Calculated properties

TiIrP (space group P-62m) by r²SCAN -> density 10.78 g/cm³, energy above competing phases 58 meV/atom, cohesive energy 6.14 eV/atom, states at Fermi level 0.72 per eV per atom
NiRhVO5 (space group C2/c) by r²SCAN+U -> volume 12 Å³ per atom